Computed values

r2SCAN+rVV10 gives orthorhombic Ra3Bi2O in Cmcm a density of 8.07 g/cm³, an energy above competing phases of 50 meV/atom, a cohesive energy of 3.65 eV/atom and a states at Fermi level of 0.21 per eV per atom.
r2SCAN meta-GGA predicts that triclinic ScMoO4 in P-1 has a density of 4.95 g/cm³, an energy above competing phases of 51 meV/atom and a cohesive energy of 6.31 eV/atom.
r2SCAN meta-GGA predicts that monoclinic Sr4LaFe4CrO15 in Cm has a density of 5.91 g/cm³, an energy above competing phases of 21 meV/atom, a cohesive energy of 5.51 eV/atom and a states at Fermi level of 0.14 per eV per atom.
r2SCAN+rVV10 predicts that Rb2HgSnTe4 in I-42m has a density of 5.77 g/cm³, an energy above competing phases of -28 meV/atom and a cohesive energy of 2.67 eV/atom.
r2SCAN+rVV10 gives Ga2AlAsTe3 in Cm a density of 5.20 g/cm³, an energy above competing phases of 24 meV/atom and a cohesive energy of 3.32 eV/atom.
r2SCAN meta-GGA gives Cu2C3S3 in P-1 a density of 3.65 g/cm³, an energy above competing phases of 177 meV/atom, a cohesive energy of 4.91 eV/atom and a states at Fermi level of 0.14 per eV per atom.
r2SCAN+rVV10 predicts that rhombohedral LiZr2(AsO4)3 in R-3c has a density of 3.76 g/cm³, an energy above competing phases of 19 meV/atom and a cohesive energy of 5.44 eV/atom.
r2SCAN+rVV10 gives BaRhZn3 in Imma a density of 6.60 g/cm³, an energy above competing phases of -23 meV/atom, a cohesive energy of 2.99 eV/atom and a states at Fermi level of 0.41 per eV per atom.